compound  case  method  remark  result
Cu2O(100) with 5.6 bridging OH per nm² (a model of copper's native oxide)  reaction [C2H5O]* + Hf(NMe2)4 → NMe2* + [C2H5O]Hf(NMe2)3 (Hf(NMe2)4 = tetrakis(dimethylamido)hafnium) at a full inhibitor layer of ethanol (bound by EtOH + OH* → C2H5O* + H2O; 5.6 per nm²), 1.43 nm² cell  r²SCAN+rVV10  not checked against measurements; in the adsorbed product the ligand only bridges to the surface  energy of the adsorbed products relative to the separated reactants 0.96 eV
reaction Ru(cyclo[C(CH2CH2)CHCHCHCH])(dmpd)* → Ru(dmpd)* + cyclo[C(CH2CH2)CHCHCHCH]* on Ru(10-11)  dmpd: 2,4-dimethylpentadienyl  rev-vdW-DF2  this method puts whole depositions too far uphill  ΔE_r (each adsorbed species calculated separately) -0.26 eV
Mo(NH3)Br4* → Mo(HBr)(NH2)Br3* on the Mo/N-terminated β-Mo2N(001) surface  -  RPBE//rev-vdW-DF2  this method puts whole depositions too far uphill  ΔE_r (each adsorbed species calculated separately) 1.22 eV
NH3* → NH2* + H* on Mo(110) already carrying 5.3 × 10¹⁴ Cl adatoms/cm²  cell cross-section 1.12 nm^2  RPBE//rev-vdW-DF2  not checked against measurements  ΔE_r (each adsorbed species calculated separately) -0.42 eV
clean (010) facet of β-Ga2O3  ligand transfer O* + MoF6 → O-MoF5* + F*, which hands F to a top Ga atom (originally bonded to 3 O), 1.37 nm^2 surface supercell  r²SCAN+rVV10  not checked against measurements; other bonds change too; the surface is metastable, as it has a lower form  reaction energy relative to the separated reactants, at the most favorable site found -3.69 eV
the reaction Ti(N(CH3)2)2Cl* → Ti(N(CH3)2)Cl* + N(CH3)2* on Si-terminated C54-TiSi2(111)  -  optB88-vdW//rev-vdW-DF2  this method puts whole depositions too far uphill  ΔE_r (each adsorbed species calculated separately) -0.16 eV
Al2O3 (amorphous)  reaction Al-O + H2O → Al-OH + H-O of one molecule with one Al-O bond, one representative bond, d(Al–O) = 1.95 Å, forming ∠Al–O–Al = 98° and 121°, attacked Al bound to 5 O, leaving O to 3 Al  r²SCAN+rVV10  this method missed its lab check on reaction energies; a learned potential made the glass; other bonds change too; the search is unsure in glasses with a metal; includes a lasting rearrangement of the glass  ΔE_rxn (vs. free molecule + empty glass, negative = favourable) 0.82 eV
RuAl(110), terrace coverage 1.0 Br/nm²  etch step *AlBr + *Br → AlBr2(g) (the Al is an adatom, and takes Br from the terrace), 1.00 nm^2 surface supercell  RPBE//r²SCAN+rVV10  not checked against measurements; its electronic state is in doubt; r2SCAN+rVV10's magnetism here may be an artefact  surface reaction energy before product desorption 0.32 eV